Computed values

Calculations on a vacancy of C next to interstitial H in C (space group Fd-3m) (charge 0, spin 3/2, about C3v symmetry, nucleus: C with 1 H at 1.12 Å and 3 C at 1.52 Å, 2.73 Å from the atom with the most spin) with PBEsol on HSE06 geometries (remark: a state with opposed spins is lower; not HSE06's ground state) yield an A_iso(¹³C) of 24.4 MHz, a ¹³C anisotropic hyperfine parameter b (A∥ = a + 2b) of 6.15 MHz and a local spin population from Voronoi analysis of 0.107 electrons.

Calculations on a vacancy of C next to a vacancy of Si in 4H-SiC (space group P63mc) (4H polytype, charge 0, spin 1, on the hexagonal site of Si and the quasi-cubic site of C, about Cs symmetry, nucleus: C with 3 Si at 1.83 Å, with the most spin, mean of 3 alike) with DD-PBE0 on HSE06 geometries (remark: the ground state is unsure) yield an A_iso(¹³C) of 63.3 MHz, a ¹³C anisotropic hyperfine parameter b (A∥ = a + 2b) of 22.4 MHz and a local spin population from Voronoi analysis of 0.516 electrons.

With hybrid DFT (HSE06), we obtain for a pair made of O-site N and O-site C in baddeleyite-type HfO₂ (charge 0, spin 1/2, on the O site with 4 Hf at a mean 2.20 Å and the O site with 3 Hf at a mean 2.08 Å, about C1 symmetry, nucleus: C with 1 N at 1.46 Å and 3 Hf at 2.14 to 2.31 Å, part of the defect and with the most spin) (remark: this charge is never the stable one) an A_iso(¹³C) of 57.9 MHz, a ¹³C anisotropic hyperfine parameter b (A∥ = a + 2b) of 51.4 MHz, a local spin population from Voronoi analysis of 0.595 electrons, a s-orbital spin population in the atom's PAW sphere of 0.018 electrons and an integrated p spin density inside the atomic PAW sphere of 0.278 electrons.

Calculations on a pair made of O-site N and Al-site C in α-Al₂O₃ (charge -1, spin 1/2, about C1 symmetry, nucleus: C with 1 N at 1.38 Å and 2 O at 1.44 Å, part of the defect and with the most spin) with PBEsol on HSE06 geometries (remark: this charge is never the stable one) yield an A_iso(¹³C) of 253 MHz, a ¹³C anisotropic hyperfine parameter b (A∥ = a + 2b) of 68.8 MHz and a local spin population from Voronoi analysis of 0.589 electrons.